Formula & Space group & System & Theory & Remark & Result \\
\hline
Si-O bond rupture in Si(OH)F₂-OH by HF accompanied by H₃PO₄ in aqueous solution & - & associative reaction path, 1 M etchant as a preformed complex, 3 added explicit waters & B3LYP-D4/C-PCM & this method missed its lab check & Gibbs energy rise at 25 °C (between the two points that set ωB97M-V's barrier) 28.9 kJ/mol \\
amorphous Y₂O₃ with one added Co atom & - & total charge +3, EF halfway between the band edges, sample mean over cells with the metal at each cell's lowest-energy site & r2SCAN+rVV10 on r2SCAN geometries & not checked against measurements; a learned potential made the glass; the glass settled further in some cells & solution energy (against bulk Co) 1.87 eV; solution energy (against a free Co atom) -3.02 eV \\
amorphous ternary oxide containing gallium and zinc in a mole ratio of 5 to 1 & - & O atom (bonded to 2 Ga and 1 Zn; 3.63 Å from the defect) at interstitial H (charge -1; as a hydroxyl; nearest metals Ga at 2.5 Å, Ga at 2.8 Å, Ga at 2.8 Å, Ga at 2.8 Å and Zn at 3.2 Å) & r²SCAN & such values missed their lab check; a learned potential made the glass; metals trap two of the electrons & quadrupole coupling C_Q of ¹⁷O 5.77 MHz; field-gradient asymmetry η 0.12 \\
amorphous Ga2O3 & - & Ga atom (with a share of the trapped electrons; neighbours O at 1.86, 1.87, 2.03 and 2.28 Å; nearest metal Ga at 2.40 Å; 3.0 Å from the defect) at interstitial H (charge -1; as a hydroxyl; nearest metals Ga at 2.3 Å, Ga at 2.3 Å, Ga at 2.4 Å, Ga at 2.5 Å and Ga at 2.9 Å) & HSE06 ΔSCF on r2SCAN geometries & not checked against measurements; a learned potential made the glass; metals trap two of the electrons; includes a lasting rearrangement of the glass; without the cell's charged background, about 0.2 eV higher per unit of positive charge & core-level Ga 2p binding-energy shift (relative to its element's mean in the defect-free film) -0.67 eV \\
Si(001)-(2×1) slab with the remaining surface sites passivated by hydrogen & - & band of the umbrella of CH3 bonded to Si (one mode per cell) at the reacting site after the step SiH3CH3(g) → SiH3* + CH3* (at the two atoms of one dimer (bare Si and bare Si)), cell covering 2.4 square nanometres & rev-vdW-DF2 & not checked against measurements; the product may have lower forms & infrared intensity (per cell, field normal to the surface) 4.5 km/mol \\
aqueous substitution reaction between H₃PO₄ and W(O)₂(OH)(NHW(O)₂(OH)) yielding W(O)₂(OH)(OP(O)(OH)₂) and W(O)₂(OH)(NH₂) & - & un-ionized molecules at 1 M in pure water, without explicit solvation & ωB97M-V/SMD//B3LYP-D4 & checked against only a few measurements & Gibbs energy of reaction at 25 °C -37.6 kJ/mol; electronic energy of reaction -46.1 kJ/mol \\
amorphous ZrO2 & - & reaction Zr-O + H2S → Zr-SH + H-O of one molecule with one Zr-O bond, at one 2.23 Å bond picked for a low transition state, with the attacked Zr bonded to 6 O, and the leaving O to 4 Zr at angles of 96°, 100° and 121° to the bond & rev-vdW-DF2 on r2SCAN+rVV10 geometries & not checked against measurements; a learned potential made the glass; other bonds change too; the search is unsure in glasses with a metal & energy of the molecule beside the bond before it reacts (relative to the free gas and the empty glass) 0.89 eV \\
amorphous oxide with a metal composition of In:Ga:Zn = 1:2:1 & - & O atom (bonded to 3 Ga; 3.84 Å from the defect) at an O vacancy (charge +2; the missing O was bonded to 1 In, 1 Ga and 1 Zn; nearest metals In at 2.1 Å, Zn at 2.3 Å, Ga at 2.6 Å, Ga at 3.7 Å and Ga at 3.9 Å) & LAK on r2SCAN geometries & such values missed their lab check; a learned potential made the glass & quadrupole coupling C_Q of ¹⁷O 4.84 MHz \\
InAlP₂ & P4̄m2 & substitutional copper impurity at the indium site & HSE06 & this charge state isn't settled & distance from the Cu atom to its nearest neighbour, P (charge +1) 2.34 Å; displacement of the Cu atom from the lattice site (charge +1) 0.01 Å \\
aqueous cleavage of the Ga-N bond of [Ga(OH)3-NH2]⁻ (a cluster model of GaN in an alkali) by F⁻ & - & explicit solvation by 3 further H2O, 1 mol dm⁻³ etchant, mechanism in which the metal first coordinates the new ligand & r2SCAN-D4/SMD//B3LYP-D4 & this method missed its lab check; continuum solvation is poor at so high a charge; includes the metal's uptake of water; the metal may hold too few waters & Gibbs energy of the first transition state relative to the separated reactants (Ga-F forms, 25 °C) 28.6 kJ/mol \\
ZrB₂ & P6/mmm & substitutional scandium impurity at the zirconium site, chemical potentials bounded by the elemental phases or spontaneous vacancy formation, competing compounds not considered & RPBE on r2SCAN geometries & not checked against measurements; may not be converged with the cell's size & solution energy (Zr-rich, Sc from bulk Sc) 0.15 eV; solution energy (B-rich, Sc from bulk Sc) -2.84 eV \\
BP & F4̄3m & under uniaxial tension along [100], all other stress components relaxed & r²SCAN & past the first instability in r2SCAN & true tensile stress (at 30% tensile strain) 70.8 GPa; true tensile stress (at 32.5% tensile strain) 72.0 GPa; true tensile stress (at 35% tensile strain) 72.5 GPa; true tensile stress (at 37.5% tensile strain) 72.0 GPa; true tensile stress (at 40% tensile strain) 70.8 GPa \\